* an adlayer of CH on Mo(111), 1.2 nm² cell: optB88-vdW//rev-vdW-DF2 (remark: the surface itself rearranges) adlayer formation energy per adsorbate at 13.3/nm², with gaseous CH4 and H2 as reference states 1.23 eV
* monoclinic HfO2, space group P21/c, doped with indium (12.5% of cation sites) and containing 3.12% compensating oxygen vacancies, fully relaxed, single Hf28In4O62 SQS: HSE06 on r2SCAN+rVV10 geometries (remark: not checked against measurements) E_HOMO − E_HOMO(polar Pca2_1 phase), anion-aligned -0.01 eV, CBO with respect to the polar Pca21 phase, aligned at the anions 0.18 eV